r2SCAN+SOC gives HfZrNbN2 [R3m, #160] a mean atomic volume of 13.5 Å3/atom.
GGA-PBEsol predicts that YSAt [P21/m] (on the lattice of BiSAt) has a lowest optical phonon frequency at Γ (imaginary shown as negative) of 38.10 1/cm, a mean clamped-ion dielectric constant of 5.117 and a zero-frequency electronic refractive index (directional average) of 2.262.
r2SCAN+SOC gives KRbLaYTe4 [P2/m] (-0.8% biaxial strain in the (001) plane) a strain energy per atom of 0.884 meV/atom and a direction-averaged in-plane stress σip (positive for tension) of -0.461 GPa.
r²SCAN gives ZnIn2SnO6 [R3, #146] (+1.2% uniaxial strain along [0001]) a unit-cell edge length a of 5.383 Å, a cell length c of 14.50 Å, a crystallographic density Dx of 6.978 g cm⁻³, a mean nearest-neighbour distance of 2.053 Å, a smallest first-neighbour distance of zinc of 2.031 Å and a d_max from Zn to its first coordination shell of 2.031 Å.